DFT results

crystal	case	method	remark	result
antipolar Pbca ZrO2 (001) slab in vacuum (6 cation layers)	indexing cell 10.1 × 5.3 × 5.1 Å, adsorbates: none, defects per 53 Å² cell: 2 Y_Zr and 1 V_O, dopant location: middle layers	one-shot HSE06 on r²SCAN+rVV10 orbitals and geometries	not checked against measurements; the doped film is only metastable; includes a rearrangement of a face	solution energy relative to bixbyite Y2O3 and monoclinic ZrO2 0.218 eV per Y
unsupported (111) thin film of fluorite-structured CeO2 (Fm-3m) with 6 cation layers	1×2 lateral cell (102 Å²), no adsorbates, 2 substitutional Y at Ce sites and 1 V_O, dopants in the subsurface cation layer	one-shot HSE06 on r²SCAN+rVV10 orbitals and geometries	not checked against measurements	solution energy (taking up bixbyite Y2O3 and giving off fluorite CeO2) 0.127 eV per Y